Calculated properties

Task: estimate the r2SCAN+rVV10 result for the band of the symmetric C-H stretch of CH3 bonded to Si (3 modes per cell) at the reacting site after the step O-H* + SiMe3Cl → O-SiMe3* + HCl on OH-terminated amorphous SiO2 (4.1 OH nm⁻²) (computational cell 1.5 nm² in area) (remark: one small patch, and a learned potential made the glass; the product may have lower forms).
Answer: d_avg of the bonds involved in the stretching mode 1.095 Å and k_∥ (Cartesian, interatomic, along the bond) 29.9 eV/Å²